Compound	Symmetry	Method	Remark	Formation energy [eV/atom]
RbBiCl6	R-3m	r²SCAN	-	-1.1
Li₃MgRe₂Pd₁₈	No. 107	N12	doubtful: it includes the strain energy of another functional's geometry	-0.1
Cu₂ZnGeTe₄	No. 40	BLYP	doubtful: it includes the strain energy of another functional's geometry	-0.1
Hg₂Zn₅O₇	No. 119	GGA-PBEsol	-	-1.1
BaSr₂MgTe₄	No. 74	SevenNet-l3i5 (machine-learned potential)	-	-1.5
Re₂GaC	No. 194	GGA-PBEsol	-	0.3
TiCuSiP	P4/nmm	MS2	doubtful: it includes the strain energy of another functional's geometry	-0.5
Ir₃CuAl₄	No. 47	PET-OMat-S (machine-learned potential)	-	-0.8
Cd₂LaPt	No. 63	HSE	doubtful: it includes the strain energy of another functional's geometry	-0.8
Ca₂TaTiO₆	No. 146	HSE	doubtful: it includes the strain energy of another functional's geometry	-3.1
Ba₂Ir₂Al₇Cd	No. 10	GGA-PBEsol	-	-0.4
BeSnGe₂P₄	No. 82	r²SCAN	-	0.0
Ba₃Sc₂O₇	No. 139	r²SCAN	-	-3.1
AuSi₂	No. 61	r²SCAN	-	0.1
Cu2GaInO4	P-3m1	GGA-PBEsol	-	-1.2
InNbF₅	No. 74	vdW-DF-cx	doubtful: it includes the strain energy of another functional's geometry	-2.7